DFT results

formula & space group & case & functional & remark & result & measured \\
\hline
tetragonal Sc$_{4}$Sn$_{2}$C & I4/mmm & (001) facet & r²SCAN & - & ionization potential 3.67 eV & - \\
orthorhombic BiSb$_{3}$S$_{6}$ & Pmc2$_{1}$ & - & G₀W₀@r2SCAN, before the exciton & - & calculated band gap by G0W0, before the exciton 1.84 eV & - \\
orthorhombic zirconium diarsenide (ZrAs$_{2}$) & Pnma & - & r²SCAN & - & formation energy -0.96 eV/atom & - \\
hexagonal Sr$_{3}$(BO$_{3}$)As & P6$_{3}$/mmc & - & r²SCAN & - & bulk modulus 60 GPa & - \\
Cu8In7SbSe8S8 & P1 & no spin & r2SCANh & - & volume 22.9 Å³/atom & - \\
tetragonal AgCu$_{7}$P$_{8}$N$_{16}$ & I-4 & - & B3LYP & - & volume 10.1 Å³/atom & - \\
rhombohedral Ni$_{4}$Sb$_{3}$Te$_{5}$ & R3 & - & r2SCAN+rVV10 & - & formation energy -0.21 eV/atom & - \\
orthorhombic MgP$_{2}$ & Pna2$_{1}$ & vanadium on the phosphorus site & the study of a defect (r2SCAN, along one configuration coordinate) & - & width of the defect's emission band at half its height, at 300 K 0.32 eV; defect's Huang-Rhys factor 17.6 & - \\
wolframite indium tantalate & - & oxygen vacancy defect (v$_\text{O}$) & the study of a defect (r2SCAN, against HSE06's band edges) & - & mid-gap formation energy of an O vacancy at the oxygen-poor limit 0.92 eV & - \\
monoclinic Pd$_{5}$B$_{2}$ & C2/c & (310) facet & RPBE & - & work function 4.70 eV & - \\
cubic GeSb$_{12}$O$_{20}$ & I23 & - & r²SCAN & - & density 6.22 g/cm³; energy above competing phases 64 meV/atom; cohesive energy 4.14 eV/atom & - \\
orthorhombic PaMnSi & Pnma & - & r²SCAN & - & largest atomic moment 2.99 μB; magnetisation 0.00 T; size of the spin polarisation at Fermi level 0.00 %; lead of parallel spins over the best other order -4 meV per magnetic atom & - \\
tetragonal TaVO$_{4}$ & I4$_{1}$md & start: HSE06 & spin-polarised G₀W₀@HSE06 & - & margin from the conduction edge up to the lowest empty d level by G0W0 from HSE06 0.00 eV & - \\
Sc2S & R-3m & (10-14) surface & r2SCAN+rVV10 & - & work function 3.17 eV & - \\
rhombohedral silver chromium disulfide (AgCrS$_{2}$) & R3m & - & r²SCAN & - & formation energy -0.74 eV/atom & - \\
NaCl-type protactinium nitride & - & - & r²SCAN & - & volume 15.1 Å³/atom & - \\
tetragonal CaLa$_{2}$Te$_{4}$ & I-42d & - & the study of doping limits (r2SCAN+rVV10, against HSE06's band edges) & - & n-type doping limit below the conduction-band bottom -0.18 eV; p-type doping limit above the valence-band top 1.06 eV & - \\
rhombohedral BaPb(BO$_{3}$)$_{2}$ & R-3 & - & r²SCAN & - & density 5.58 g/cm³; energy above competing phases -7 meV/atom; cohesive energy 5.72 eV/atom & - \\
monoclinic Zr$_{2}$NiGa$_{3}$ & Cm & (31-1) facet & r²SCAN & - & adsorption energy of whole NH3 in r2SCAN -1.20 eV & - \\
Fe3B2 & Cmmm & (111) surface, slab: large & RPBE & - & adsorption energy of H by RPBE -0.54 eV; adsorption energy of CH3 by RPBE 0.43 eV; adsorption energy of H less that of CH3 by RPBE -0.98 eV & - \\
Tl2MgCl8 & C2/m & - & r2SCAN+rVV10 & - & magnetic moment 0.00 μB/atom & - \\
rhombohedral Sc$_{2}$SbS & R-3m & (10-14) facet & r²SCAN & - & work function 3.56 eV & - \\
orthorhombic Sr$_{23}$MgHf$_{4}$O$_{32}$ & Amm2 & - & r2SCAN0 & - & formation energy -3.15 eV/atom & - \\
β-tantalum oxynitride & - & - & HSE06 & - & calculated band gap 3.15 eV & band gap = 2.5 eV \\
LiTa3O8 & C2/c & (11-1) surface & r²SCAN & - & surface energy 1.18 J/m2 & - \\
double perovskite NaGdMgWO$_{6}$ & - & (001) facet & r²SCAN & - & surface energy 0.88 J/m2 & - \\
monoclinic Ta$_{18}$GaGe$_{11}$ & C2 & non-spin-polarized & r²SCAN & - & formation energy -0.34 eV/atom & - \\
tetragonal Ca$_{3}$Ga$_{2}$O$_{6}$ & I4/mmm & - & GGA-PBEsol & - & shear modulus 44 GPa; Young's modulus 120 GPa & - \\
Ba15MoP48 & P1 & - & r2SCAN+rVV10 & the magnetic order is undecided & largest atomic moment 1.19 μB; magnetisation 0.01 T; lead of parallel spins over the best other order 0.0 meV per magnetic atom & - \\
monoclinic DyMg$_{4}$O(BO$_{3}$)$_{3}$ & Cm & - & r2SCAN+rVV10 & 4f moments left out & magnetic moment 0.00 μB/atom & - \\
monoclinic Li$_{3}$CrV$_{2}$O$_{6}$ & C2/m & - & r2SCAN+U & - & calculated least direct gap 1.44 eV & - \\
trigonal antimony selenide (Sb$_{2}$Se$_{3}$) & P-3m1 & - & r2SCAN+rVV10 & - & formation energy -0.27 eV/atom & Sb2Se3 (Pnma): formation enthalpy = -128.7 kJ/mol (298.15 K) \\